{"formula": "CN4Ta4Ti", "sg": "P3m1, #156", "xc": "LDA", "average DOS within approximately ±0.2 eV of the Fermi level [states/eV per atom]": 0.489, "max. atomic spin moment ms [μ_B]": 0.000}
{"formula": "β-diniobium carbide", "sg": "P-31m, #162", "xc": "r2SCAN", "average DOS within approximately ±0.2 eV of the Fermi level [states/eV per atom]": 0.421, "relative total energy (P-3m1 phase taken as zero) [meV atom⁻¹]": 10.60}